r2SCAN run on orthorhombic Ga2La2Pt3 (space group Cmcm) finished: distance between the nearest platinum and gallium atoms = 2.58 angstrom, distance between the nearest lanthanum and platinum atoms = 2.96 angstrom